Simulation summary

crystal & space group & functional & average bond length from Al to its 2 closest atoms [Å] & average bond length from In to its 2 closest atoms [Å] \\
\hline
AlInB$_{4}$N$_{3}$P$_{3}$ & Cm, monoclinic & DFT (PBEsol) & 1.873 & 2.097 \\